Calculated properties

Q: What does DD-RSH-CAM give for antimony incorporated on the lead sublattice (SbPb) in rhombohedral ordered PbZr0.5Ti0.5O3 in R3m (site 3a, first coordination shell 9 × O, average site–O distance 2.77 Å) (remark: this method missed its lab check on levels)?
A: The ZPL for capture of a valence-band hole (initial charge state 0) is 3.30 eV, the Franck–Condon relaxation energy on hole trapping by the 0 charge state is 1.23 eV, the mean energy of the phonons coupled to hole capture by a centre of charge 0 is 72 meV, the classical hole capture barrier from the configuration coordinate diagram (initial charge 0) is 0.88 eV, the emission peak energy for radiative hole capture in charge state 0 is 2.08 eV and the FWHM at 300 K of the luminescence from hole capture by a centre of charge 0 is 0.75 eV.

Task: estimate the B2GP-PLYP-D3(BJ)//ωB97X-D3(BJ) result for the gas-phase dissociative ionization e⁻ + SiMe2(SMe) → SiMe(SMe)⁺ + CH3 + 2 e⁻ (remark: not checked against measurements).
Answer: reaction threshold energy from thermochemistry at 0 K 9.98 eV

Q: What does r2SCAN give for a molecule of O2 occupying an interstice in an amorphous oxide of In and Zn in the atomic ratio 1:3 (average over sites adjacent to voids) (remark: a learned potential made the glass; not checked against measurements, and a related check on crystals missed)?
A: The U_eff is 0.35 eV.

Q: What does HSE06 ΔSCF give for a Ga atom (bonded to 2 P at 2.39 Å and 2 As at 2.45 Å; 0.7 Å into the GaAs from the interface) in a stack of pseudomorphic In0.5Ga0.5P/GaAs(001) (remark: atoms' shifts narrowly missed their lab check; one small model of the interface; the alloy is an ordered stand-in)?
A: The ΔBE(Ga 2p) vs. the GaAs interior mean is 0.07 eV.

Task: estimate the r2SCAN+rVV10//rev-vdW-DF2 result for an atomic H adlayer on the Si/Ti-terminated C54-TiSi2(131) surface (a < b < c) (supercell area of 1.11 nm²) (remark: not checked against measurements).
Answer: average formation energy per adsorbate at a coverage of 0.9 nm⁻², relative to gas-phase H2 -0.26 eV, average formation energy per adsorbate at a coverage of 2.7 nm⁻², relative to gas-phase H2 -0.26 eV, average formation energy per adsorbate at a coverage of 5.4 nm⁻², relative to gas-phase H2 -0.23 eV, average formation energy per adsorbate at a coverage of 8.1 nm⁻², relative to gas-phase H2 -0.25 eV, average formation energy per adsorbate at a coverage of 10.9 nm⁻², relative to gas-phase H2 -0.25 eV and average formation energy per adsorbate at a coverage of 13.6 nm⁻², relative to gas-phase H2 -0.23 eV

Q: What does RPBE + a wind-force scattering model give for a single Cu self-diffusion hop by the vacancy mechanism in monoclinic AlCu in C2/m (initial site Cu 2a, final site Cu 4i (d_NN = 2.38 Å, to Al), jump distance 2.54 Å, jump vector [0.26, 0, 0.24] in crystal coordinates, unit cell with β = 125°) (remark: the same calculation in r2SCAN missed its lab check)?
A: The electron-wind coefficient K = Z*_wind ρ for current along the jump (negative for a push along the electron flow) is -88 micro-ohm cm.

Task: estimate the r2SCAN+rVV10//rev-vdW-DF2 result for the dissociation of adsorbed SiN into adsorbed N and adsorbed Si on the Si-terminated Mo3Si(110) surface (remark: the same calculation in rev-vdW-DF2 missed its lab check).
Answer: activation energy from the adsorbed reactant 0.87 eV

Q: What does rev-vdW-DF2 give for SiH2OC(CH3)(CHC(CH3)(O)) adsorbed on Rh(211) (remark: this method missed its lab check; some starts fell apart, so it may be short-lived)?
A: The E_form using CH4, H2O, SiH4 and H2 gases as references is 1.40 eV.

Task: estimate the ωB97M-V//ωB97X-D3(BJ) result for the gas-phase dissociation GeH3(iBu)⁺ → GeH2(iBu)⁺ + H (remark: not checked against measurements).
Answer: dissociation energy D_0 1.16 eV

Q: What does transition-state theory on rev-vdW-DF2//r2SCAN+rVV10 give for the etch step *Ga + *OH + HF(g) → *Ga-F + H2O(g) (HF turning OH into H2O, with its F going to Ga) on a-InGaZnO4 with 6.9 OH/nm² (1.16 nm² supercell) (remark: not checked against measurements; one patch of a glass that a learned potential made; the barrier may be largely the molecule's release from another site; the products lie above the transition state; the surface is metastable, as it has a lower form)?
A: The log10 of the rate per empty site in s⁻¹ for gas-phase reactant at 1 Torr crossing the barrier at 600 °C is 4.3, the log10(k/s⁻¹) from the adsorbed state at 25 °C is 6.7, the log10(k/s⁻¹) from the adsorbed state at 250 °C is 8.9 and the log10(k/s⁻¹) from the adsorbed state at 600 °C is 10.1.

Q: What does r2SCAN give for Au on Ga's site in zinc-blende GaAs in F-43m (charge -2)?
A: The Au–As distance to the 4 nearest As neighbors is 2.49 Å and the radial force constant k_r between Au and each of its 4 nearest As neighbours is 5.1 eV/Å².

Task: estimate the LDA on r2SCAN+rVV10 geometries result for a ferroelectric o-phase (Pca21) Hf0.5Zr0.5O2 (111) layer between two grounded Ru (0001) contacts (6 cation planes thick, ordered alloy, hcp Ru strained to fit the film, abrupt single-domain model, polarization counted from cubic fluorite, with 1/2 O removed for each outermost cation at its top interface, at the top electrode) (remark: the same calculation in r2SCAN+rVV10 missed its lab check; includes any change in the interface's bonding).
Answer: electron barrier change ΔΦ_n upon polarization switching (away from the electrode minus toward it) 0.01 eV

Q: What does r2SCAN+rVV10 give for the reaction WF4* → WF3* + F* (further dissociation; following WF6 → WF5* + F* and then WF5* → WF4* + F*; the grafted W is bonded to four Mo of the surface) on Mo(110) clean surface (1.12 nm² supercell) (remark: not checked against measurements)?
A: The reaction energy, E(products) − E(reactants) is 0.21 eV and the ΔE_r to the product at the lowest-energy site found is -0.15 eV.

Q: What does scalar-relativistic r2SCAN give for an isolated pair of neutral C and Tl atoms (lowest electronic state found, relative to the separate atoms) (remark: not checked against measurements; lacks spin-orbit coupling, which matters here)?
A: The interaction energy at a separation of 1.4 Å is 7.660 eV, the interaction energy at a separation of 1.5 Å is 3.926 eV, the interaction energy at a separation of 1.6 Å is 1.579 eV, the interaction energy at a separation of 1.8 Å is -1.261 eV and the interaction energy at a separation of 2 Å is -2.523 eV.

Q: What does PBEsol ΔSCF on r2SCAN geometries give for silicon incorporated on the yttrium sublattice (SiY) in cubic yttrium(III) oxide in Ia-3 (charge +1, on the Y site with 6 O at 2.25 to 2.33 Å, atom: Y with 6 O at 2.20 to 2.68 Å, 4.0 Å from the defect) (remark: such values missed their lab check, which had only other elements)?
A: The Y 3d XPS chemical shift vs. the equivalent site in the defect-free crystal is 0.59 eV and the Y 3d core-level binding energy shift relative to the average over Y sites in the perfect crystal is 0.56 eV.

Task: estimate the rev-vdW-DF2//r2SCAN+rVV10 result for the etch step (*Si)2SiF2 + H2O(g) → (*Si)SiF2(OH) + *SiH (H2O breaking the Si-Si back bond; once the site has reacted with 1 HF) on Si(111) with one H on each top Si atom (1.15 nm² supercell) (remark: not checked against measurements).
Answer: pre-reaction adsorption energy, negative for a bound state -0.19 eV and reaction energy with the separated reactants as the zero of energy -0.64 eV

Task: estimate the rev-vdW-DF2 result for CH3N(a) → CH2N(a) + H(a) on the Si-terminated (111) face of NiSi2 (remark: not checked against measurements).
Answer: ΔE_rxn (species adsorbed separately) 0.00 eV

Q: What does RPBE//rev-vdW-DF2 give for I loss from MoOI3* to give MoOI2* and I* on the Si-terminated (10-11) facet of hexagonal-phase MoSi2 (remark: this method puts whole depositions too far uphill; the surface itself rearranges)?
A: The ΔE_rxn (species adsorbed separately) is -0.87 eV.

Q: What does rev-vdW-DF2//r2SCAN+rVV10 give for the reaction O-[C3H9Si]* + Hf(MeCp)2Me(OMe) → O-Hf(MeCp)2(OMe)* + [C3H9Si]Me (Hf(MeCp)2Me(OMe) = methoxo(methyl)bis(methylcyclopentadienyl)hafnium) at a full inhibitor layer of (dimethylamino)trimethylsilane (bound by SiMe3(NMe2) + H* → SiC3H9* + C2H7N; 2.5 per nm²) on a-HfO2 (6.7 OH/nm²) (surface cell area 1.19 nm²) (remark: not checked against measurements; one patch of a glass that a learned potential made)?
A: The ΔE, separated reactants → adsorbed products is -0.22 eV and the ΔE, separated reactants → separated products is -0.36 eV.

Task: estimate the r2SCAN+rVV10 result for S on O's site near the interface of amorphous Al2O3 on monolayer MoS2 (distance to interface 1 = 1.0 Å, in a-Al2O3, Al coordination number 3) (remark: one site in one model; a metastable level in HSE06; includes a wider rearrangement of the stack; not converged with the cell's size; the same calculation in HSE06 missed its lab check).
Answer: E_t − E_V (+2/+1, ML MoS2) 0.46 eV and E_t − E_V (+1/0, ML MoS2) 0.26 eV

Q: What does scalar-relativistic r2SCAN give for an isolated pair of neutral Br and Nb atoms (lowest electronic state found, spin-unrestricted)?
A: The S² expectation value at an internuclear distance of 2.2 Å is 6.02.

Task: estimate the r2SCAN result for beryllium incorporated on the carbon sublattice (BeC) in 4H-silicon carbide (quasi-cubic C site, spin moment 1 μB in charge state +3 and 0 μB in charge state +2) (remark: it has rearranged away from the named sites; a lower electronic state was found; such values missed their lab check).
Answer: emission FWHM at 0 K for electron capture in charge state +3 0.38 eV

Task: estimate the r2SCAN on r2SCAN+rVV10 geometries result for the reaction Al-N + HF → Al-F + H-N of one molecule with one Al-N bond in AlN in the amorphous state (one typical site: 1.9 Å bond, attacked Al with 4 N neighbors, leaving N with 4 Al neighbors, angles to the bond 112°, 116° and 121°) (remark: the same calculation in r2SCAN+rVV10 missed its lab check on reaction energies; a learned potential made the glass; other bonds change too; the search is unsure in glasses with a metal; the molecule falls apart with no barrier; the attacked bond doesn't fully break).
Answer: energy change on reaction, starting from the free gas and the gas-free glass (negative when favoured) 0.42 eV

Q: What does RPBE at r2SCAN's lattice give for the complex formed by fluorine incorporated on the nitrogen sublattice and fluorine incorporated on the nitrogen sublattice (FN–FN) in gallium(III) nitride (charge state +2, C1 symmetry)?
A: The average F–Ga bond length (2 bonds) for the defect F atom closer to its nearest Ga is 2.057 Å and the average F–Ga bond length (2 bonds) for the defect F atom farther from its nearest Ga is 2.098 Å.

Task: estimate the B3LYP-D4/C-PCM result for the aqueous cleavage of the Si-O bond of Si(C2H5)(OH)2-OSiH3 (a cluster model of a low-k film or a silane's monolayer) by H3PO4 (3 further explicit waters, etchant at 1 mol/L, associative path) (remark: this method missed its lab check).
Answer: ΔG at 25 °C from the lower to the upper of the two points defining the ωB97M-V barrier 80.4 kJ mol⁻¹

Q: What does transition-state theory on ωB97M-V//PBE0-D3(BJ) give for the gas-phase reaction TiH(NMe2)3 → Ti(NMe2)2 + HNMe2 (remark: not checked against measurements; the saddle lies below the separated products; unsure, as CCSD(T) disagrees; the program warned about an electronic state; the products need a change of spin)?
A: The log10 k_uni (s⁻¹) in the high-pressure limit at 200 °C is -8.3, the log10 k_uni (s⁻¹) in the high-pressure limit at 300 °C is -4.5 and the log10 k_uni (s⁻¹) in the high-pressure limit at 400 °C is -1.8.

Task: estimate the ωB97M-V/SMD//B3LYP-D4 result for the aqueous-phase reaction between HF and Si(OH)3(OBF(OH)) producing BF2(OH) and Si(OH)4 (1 M in pure H2O, no dissociation, no explicit solvent waters) (remark: ωB97M-V favors borates' fluorination far too much, to judge by measurements; the continuum hydrates HF too weakly).
Answer: change in Gibbs energy on reaction at 25 °C -17.8 kJ mol⁻¹ and Δ_rE (electronic) -8.6 kJ mol⁻¹

Q: What does PBEsol give for the band of the skeletal bend at CH bonded to two C and Hf (the lower in wavenumber of 2 such; 2 modes per cell) at the reacting site before the step O-H* + O-Hf(C5H5)(NMe2)2* → (O)2Hf(C5H5)(NMe2)* + HNMe2 (earlier: HfCp(NMe2)3 binds at O-H and loses NMe2 as HNMe2) on amorphous SiO2 with a surface OH density of 4.1 nm⁻² (1.5 nm² surface cell) (remark: such values missed their lab check in r2SCAN+rVV10; one small patch, and a learned potential made the glass)?
A: The intensity-weighted mean harmonic frequency is 613 1/cm.

Task: estimate the HSE06 result for Cu on Hf's site in HfZrO4 in P-1 (an ordered alloy) (remark: less sure for a partly filled d or f shell; the carriers may be the host's own; a charge may not be stable; the host's gap may be too narrow; this method missed its lab check).
Answer: charge-state transition level (+1/+3) referenced to the VBM 0.53 eV and charge-state transition level (+1/+3) under the CBM 4.92 eV

Task: estimate the scalar-relativistic r2SCAN result for an isolated neutral S–Rb atom pair (lowest-lying state found, unrestricted orbitals).
Answer: S² expectation value at an internuclear distance of 1.1 Å 0.75, S² expectation value at an internuclear distance of 1.2 Å 0.75, S² expectation value at an internuclear distance of 1.3 Å 0.75, S² expectation value at an internuclear distance of 1.4 Å 0.75, S² expectation value at an internuclear distance of 1.5 Å 0.75 and S² expectation value at an internuclear distance of 1.6 Å 0.75

Q: What does HSE06 on r2SCAN geometries give for an In atom (bonded to 6 O; 3.08 Å from the defect) at an O vacancy holding two H (charge 0; as two H on metals; the missing O was bonded to 1 In and 3 Zn; nearest metals Zn at 1.8 Å, In at 2.1 Å, Zn at 2.1 Å, Zn at 2.6 Å and Zn at 3.5 Å) in a-In–Ga–Zn–O with cation ratio In:Ga:Zn = 1:1:2 (remark: such values missed their lab check, which had only other elements; a learned potential made the glass)?
A: The ¹¹⁵In quadrupolar coupling constant C_Q is -111 MHz.

Q: What does RPBE//r2SCAN+rVV10 give for the reaction NH3(g) + CH3* → NH2* + CH4(g) (exchange with a surface group; the molecule's H atom bonds to the surface group's C atom, and the rest of the molecule stays on the surface) at a surface Ga atom on In-substituted GaN(0001) (one In at the closest equivalent top-layer position with no bond to the reaction site, surface otherwise H-covered) (H coverage of 3/4 monolayer, adjacent Ga-H group, surface supercell of 1.05 nm²) (remark: not checked against measurements)?
A: The energy barrier measured from the adsorbed state is 1.48 eV, the saddle-point energy relative to the separated reactants is 0.36 eV and the reverse activation energy from the adsorbed products is 0.40 eV.